Computed values

| compound | space group | case | method | result |
|---|---|---|---|---|
| Al2PAs | #156 | (0001)-plane biaxial strain: -0.75% | GFN1-xTB (tight binding) | strain energy 1.114 meV atom⁻¹; ⟨σ_∥⟩ (tension positive) -1.125 GPa |
| MgZnO2 | #115 | (001)-plane biaxial strain: +0.75% | PET-OMat-S (machine-learned potential) | strain energy 0.485 meV atom⁻¹; ⟨σ_∥⟩ (tension positive) 0.839 GPa |
| shandite (Ni3Pb2S2) | - | +3% biaxial strain parallel to (0001), zero out-of-plane strain | SevenNet-l3i5 (machine-learned potential) | strain energy 12.86 meV atom⁻¹; ⟨σ_∥⟩ (tension positive) 3.384 GPa |
| Ta2O5 | #65 | -2% strain applied along the [010] axis | PBEsol | strain energy 4.746 meV atom⁻¹; uniaxial stress (tension positive) -5.834 GPa |